BEEF-vdW gives a neutral Pt-on-La antisite (next to 2 Pt, 1 S and 3 Se) in La6PtSe3S2 (P-1) (36-atom cell, from the pure elements) (remark: doubtful: it includes the strain energy of another functional's geometry) a formation energy of 2.02 eV.
r²SCAN predicts that a neutral Sc antisite on the Mg site (next to 8 Mg and 4 Sc) in Mg5Sc4 (I4/mmm) (27-atom supercell, Sc-rich conditions) has a formation energy of 0.58 eV.
GGA-PBEsol gives a neutral Mg vacancy in Mg2Sc2Au2AgZn (P-4m2) (32-atom supercell, elemental reference states) a formation energy of 1.89 eV.
LDA predicts that a neutral P vacancy (site 4 of 6) in ordered In0.375Ga0.625P (Pmm2) (32-atom supercell, elemental reference states) (remark: doubtful: it includes the strain energy of another functional's geometry) has a formation energy of 3.31 eV.
r2SCAN+SOC gives a neutral Ge vacancy in Cu9Zn2Ge (P4/mmm) (48-atom cell, from the pure elements) (remark: doubtful: it includes the strain energy of another functional's geometry) a formation energy of 0.92 eV.
GGA-PBEsol predicts that a neutral Hf vacancy (12-fold site) in Hf4RhAu (P4/mmm) (24-atom supercell, elemental reference states) has a formation energy of 3.37 eV.
HSE predicts that a neutral Ga-on-P antisite (next to 3 B) in GaB3N2P2 (Cm) (32-atom cell, from the pure elements) (remark: doubtful: it includes the strain energy of another functional's geometry) has a formation energy of 1.45 eV.
SG4 gives a neutral Zr antisite on the Ti site in ZrTi3N (Pm-3m) (40-atom supercell, elemental reference states) (remark: doubtful: it includes the strain energy of another functional's geometry) a formation energy of 0.07 eV.
r2SCAN+D3(BJ) gives a neutral Cu vacancy in CuRh2O4 (Fd-3m) (28-atom cell, from the pure elements) a formation energy of 1.53 eV.
r²SCAN predicts that a neutral Y-on-Ca antisite (site 1 of 2) in SrCa2YSe4 (P2/m) (32-atom cell, from the pure elements) has a formation energy of 0.72 eV.
MACE-MPA-0 (machine-learned potential) gives a neutral Mg vacancy (next to 12 Mg) in Mg14YSn (P-6m2) (32-atom supercell, elemental reference states) a formation energy of 0.84 eV.
MACE-MPA-0 (machine-learned potential) gives a neutral La vacancy in LaPd2O4 (I41/a) (28-atom supercell, elemental reference states) a formation energy of 11.22 eV.
LDA gives a neutral As vacancy (site 1 of 2) in Ga6NP3As2 (Pm) (24-atom cell, from the pure elements) (remark: doubtful: it includes the strain energy of another functional's geometry) a formation energy of 2.80 eV.
SOGGA gives a neutral Cu vacancy in Sr2CaCu2 (P4/mbm) (30-atom supercell, elemental reference states) (remark: doubtful: it includes the strain energy of another functional's geometry) a formation energy of 0.14 eV.
HSE predicts that neutral interstitial Ag in LaYAgZn (P4mm) (32-atom supercell, elemental reference states) (remark: doubtful: it includes the strain energy of another functional's geometry) has a formation energy of 1.66 eV.
HSE gives a neutral Al vacancy (next to 11 Al and 1 Ni) in NiAl8 (I4/mmm) (27-atom cell, Ni-rich) (remark: doubtful: it includes the strain energy of another functional's geometry) a formation energy of 0.71 eV.